HSEsol run on Cu2HgPbS4 (space group I-42m), (001) plane strained biaxially by +2% finished: E_strain = 3.738 meV per atom, mean in-plane stress σ∥ (positive = tensile) = 1.386 GPa
r2SCAN meta-GGA run on Sc2PbSnO6 (space group R3), (0001) plane strained biaxially by +3% finished: E_strain = 22.01 meV per atom, mean in-plane stress σ∥ (positive = tensile) = 8.843 GPa
r2SCAN meta-GGA run on LaPdCuZn (space group R3m), -3.6% biaxial strain in the (11-20) plane (remark: doubtful: two programs disagree under PBEsol) finished: E_strain = 21.02 meV per atom
rVV10 run on alpha-Bi2SeO5, under uniaxial strain of +1.6% in the [001] direction finished: E_strain = 1.191 meV per atom, uniaxial tensile stress (negative in compression) = 1.452 GPa
r²SCAN+D3(BJ) run on tellurium disulfide (space group R-3m), under uniaxial strain of +1.2% in the [11-20] direction finished: E_strain = 0.948 meV per atom, uniaxial tensile stress (negative in compression) = 1.055 GPa
SCAN run on KIrS2 (space group R3m), under uniaxial strain of +3% in the [0001] direction finished: E_strain = 4.699 meV per atom, uniaxial tensile stress (negative in compression) = 2.579 GPa
DFT (PBEsol) run on CdCN2 (space group R-3m), +1.5% shear strain between [0001] and [11-20] finished: E_strain = 0.108 meV per atom, shear stress τ = 0.177 GPa
rev-vdW-DF2 run on Cd2ZnSeTe2 (space group I-4m2), +3.6% [001]/[100] shear strain finished: E_strain = 2.729 meV per atom, shear stress τ = 0.758 GPa
PET-MAD-S 1.6 (machine-learned potential) run on GeSi9C2 (space group Pmm2), under uniaxial strain of +0.8% in the [100] direction finished: E_strain = 0.350 meV per atom, uniaxial tensile stress (negative in compression) = 1.063 GPa
MS2 run on PbCdSnS3 (space group P3m1), (0001) plane strained biaxially by -0.75% finished: E_strain = 0.916 meV per atom, mean in-plane stress σ∥ (positive = tensile) = -0.747 GPa
PET-OMat-S (machine-learned potential) run on Nb3Au2 (space group I4/mmm), -1.5% uniaxial strain along [100] finished: E_strain = 1.450 meV per atom, uniaxial tensile stress (negative in compression) = -1.723 GPa
r²SCAN+D3(BJ) run on Ga4Se3S (space group P63mc), (0001) plane strained biaxially by +2.4% finished: E_strain = 10.51 meV per atom, mean in-plane stress σ∥ (positive = tensile) = 2.833 GPa
SevenNet-0 (machine-learned potential) run on InGa2AlSb2As2 (space group Cm), under uniaxial strain of -2% in the [001] direction finished: E_strain = 1.826 meV per atom, uniaxial tensile stress (negative in compression) = -1.020 GPa
r2SCAN meta-GGA run on antifluorite dilithium telluride, (001) plane strained biaxially by -0.5% finished: E_strain = 0.198 meV per atom, mean in-plane stress σ∥ (positive = tensile) = -0.277 GPa
rSCAN run on Al4P3As (space group P-4m2), (001) plane strained biaxially by -1% finished: E_strain = 1.846 meV per atom, mean in-plane stress σ∥ (positive = tensile) = -1.394 GPa
r2SCAN meta-GGA run on yttrium sulfofluoride (space group Pnma), (001) plane strained biaxially by -1% finished: E_strain = 1.499 meV per atom, mean in-plane stress σ∥ (positive = tensile) = -1.176 GPa
PET-OMat-S (machine-learned potential) run on Sn3Pb3Si2 (space group P3m1), +1% (0001) biaxial strain, out-of-plane dimension fixed finished: E_strain = 1.685 meV per atom, mean in-plane stress σ∥ (positive = tensile) = 0.775 GPa
DFT-LDA run on yttrium(III) nitride (space group P63/mmc), +1.5% [1-100]/[11-20] shear strain finished: E_strain = 0.209 meV per atom, shear stress τ = 0.270 GPa
DFT (PBEsol) run on zinc-blende magnesium selenide (space group F-43m), (001) plane strained biaxially by +1.5% finished: E_strain = 1.405 meV per atom, mean in-plane stress σ∥ (positive = tensile) = 0.561 GPa
DFT (PBEsol) run on YMoO3 (space group Pnma), under uniaxial strain of +1.2% in the [001] direction (remark: not the ground state; doubtful) finished: E_strain = 0.928 meV per atom, uniaxial tensile stress (negative in compression) = 2.176 GPa
DFT-LDA run on gallium sesquiselenide (space group I41md), (001) plane strained biaxially by +1.2% finished: E_strain = 1.814 meV per atom, mean in-plane stress σ∥ (positive = tensile) = 0.871 GPa
PBEsol+D3(BJ) run on KF (space group Fm-3m), +1.6% biaxial strain in the (111) plane, other dimensions held finished: E_strain = 1.697 meV per atom, mean in-plane stress σ∥ (positive = tensile) = 1.274 GPa
SevenNet-0 (machine-learned potential) run on silver gallate (space group I-42d), under uniaxial strain of -1.2% in the [110] direction finished: E_strain = 0.450 meV per atom, uniaxial tensile stress (negative in compression) = -0.853 GPa
GFN1-xTB (tight binding) run on Ge5Si3 (space group Cm), +2% biaxial strain in the (010) plane finished: E_strain = 8.127 meV per atom, mean in-plane stress σ∥ (positive = tensile) = 2.701 GPa
r2SCAN meta-GGA run on K2Li3I5 (space group C2/m), +5.4% [001]/[010] shear strain finished: E_strain = 2.365 meV per atom, shear stress τ = 0.401 GPa
GFN1-xTB (tight binding) run on ZrS3 (space group P21/m), +3% uniaxial strain along [010], other dimensions held (remark: doubtful: it relaxed to a cell whose proportions differ from the given one's by over 8%) finished: E_strain = 6.009 meV per atom, uniaxial tensile stress (negative in compression) = 3.322 GPa
SevenNet-l3i5 (machine-learned potential) run on Hf2ZrCN2 (space group P3m1), +1.5% uniaxial strain along [11-20] finished: E_strain = 2.760 meV per atom, uniaxial tensile stress (negative in compression) = 4.821 GPa
SCAN run on LiZnN (space group F-43m), -1% uniaxial strain along [111] finished: E_strain = 0.701 meV per atom, uniaxial tensile stress (negative in compression) = -2.157 GPa
DFT-LDA run on HfSn3S3Se5 (space group P3m1), uniaxial [11-20] strain of +1.5%, laterally clamped finished: E_strain = 1.861 meV per atom, uniaxial tensile stress (negative in compression) = 1.749 GPa
r2SCAN meta-GGA run on BeCdGe2As4 (space group I-4), +1% uniaxial strain along [001] finished: E_strain = 0.561 meV per atom, uniaxial tensile stress (negative in compression) = 0.797 GPa
MS-B86bl run on cuprous nitride (space group Pm-3m), (110) plane strained biaxially by +2.4% finished: E_strain = 4.025 meV per atom, mean in-plane stress σ∥ (positive = tensile) = 2.799 GPa
DFT (PBEsol) run on ScInS2 (space group R-3m), -0.5% biaxial strain in the (0001) plane finished: E_strain = 0.450 meV per atom, mean in-plane stress σ∥ (positive = tensile) = -0.553 GPa